Computed values

HSE06 gives MgRuPdIn (space group F-43m) (remark: without LO-TO splitting) a highest Γ-point phonon frequency of 278 1/cm.